Computed values

DFT-PBE predicts that tetragonal ordered Hf0.5Zr0.5O2 (P4/mmm, No. 123) (pressure: 8 GPa) has a change in volume of -3.026 %.

PBE+D3(BJ) predicts that rock salt AgCl ((111)-plane biaxial strain: +2.4%, cell clamped out of plane) has an energy relative to the unstrained cell of 7.178 meV/atom and a mean in-plane stress, positive in tension of 2.141 GPa.

WC predicts that tetragonal lutetium tantalum oxide LuTaO4 (P-4m2, No. 115) has a theoretical band gap of 1.97 eV.

PET-OMat-S (machine-learned potential) predicts that tetragonal Cu2S ([110] axis strained uniaxially by +1%) has a lowest optical phonon at the zone centre (negative if imaginary) of 49.30 cm⁻¹.

PBE+D3(BJ) gives a 2D sheet of ordered InSe0.5S0.5 (remark: doubtful) an ionization potential of 6.31 eV.

PET-OMat-S (machine-learned potential) gives rhombohedral Fe3TeO6 (R3, No. 146) a bulk modulus of 119 GPa.

DFT-PBEsol gives tetragonal SrIn2Ag intermetallic (P4/mmm, No. 123) ([100] axis strained uniaxially by -1.5%) a volume of 24.5 Å³/atom.

DFT (LDA) predicts that tetragonal HgZn2PBi (P4mm, No. 99) has a volume of 23.1 Å³/atom.